Calculated properties

[GGA-PBEsol] W-Nb compound WNb (P2_1/m), on the lattice of TaNb: ρ(300 K) = 7.2 μΩ-cm
[r²SCAN] CaLaSi2 (calcium lanthanum silicide) (Cmcm): ρ(300 K) = 49.3 μΩ-cm
[r²SCAN] Nb3Ni (Pm-3n): ρ(300 K) = 102.2 μΩ-cm
[GGA-PBEsol] MgLaPdAg (R3m): ρ(300 K) = 19.8 μΩ-cm
[GGA-PBEsol] Mg-Ta-Pt compound MgTaPt2 (P4/mmm): ρ(300 K) = 9.0 μΩ-cm
[GGA-PBEsol] rock-salt HfN (Fm-3m), +1% biaxial strain in the (111) plane: ρ(300 K) = 11.7 μΩ-cm; vs measured: unstrained HfN (fcc, Fm-3m): resistivity 33 μΩ cm
[GGA-PBEsol] Ti-Zn compound Ti3Zn (Pm-3n): ρ(300 K) = 36.4 μΩ-cm
[r²SCAN] ZrCu3S4 (P-43m), on the lattice of TiCu3S4: ρ(300 K) = 103.1 μΩ-cm
[r²SCAN] HfB (hafnium monoboride) (Cmcm), on the lattice of NbB: ρ(300 K) = 16.5 μΩ-cm
[GGA-PBEsol] V4ZnGeC2 (P-6m2): ρ(300 K) = 43.9 μΩ-cm
[GGA-PBEsol] Ti-Ir-Au-Cu compound TiIrAuCu (Pmmm), on the lattice of TiIrRhCu: ρ(300 K) = 20.2 μΩ-cm
[GGA-PBEsol] ScAlGe (scandium aluminum germanide) (I4/mmm): ρ(300 K) = 25.0 μΩ-cm
[GGA-PBEsol] Ta-Co compound Ta4Co3 (P6/mmm): ρ(300 K) = 32.4 μΩ-cm
[r²SCAN] Lu-Zn-Al compound LuZnAl (Imma), on the lattice of LaZnAl: ρ(300 K) = 24.6 μΩ-cm
[GGA-PBEsol] Ca-Sc-Rh compound CaScRh2 (P4/mmm): ρ(300 K) = 3.7 μΩ-cm
[GGA-PBEsol] Ru-Cu-Al compound Ru3Cu2Al5 (P4/mmm): ρ(300 K) = 12.3 μΩ-cm